compound & system & functional & remark & In 1s BE shift (initial state only) vs. mean In BE of the defect-free film [eV] & In 1s binding energy shift in the initial-state approximation, relative to the same atom without the defect [eV] \\
\hline
amorphous InGaZnO4 of low density (5.53 g/cm³) & In atom (neighbours O at 2.04, 2.05, 2.06, 2.15 and 2.62 Å; nearest metal In at 3.15 Å; 2.63 Å from the defect) at interstitial H (charge +1; as a hydroxyl; nearest metals Zn at 2.3 Å, Ga at 2.5 Å, In at 2.6 Å, Zn at 2.8 Å and In at 2.9 Å) & r2SCAN meta-GGA & not checked against measurements; a learned potential made the glass; without the cell's charged background, about 0.2 eV higher per unit of positive charge; with the core hole its sign may differ & 0.56 & 0.42 \\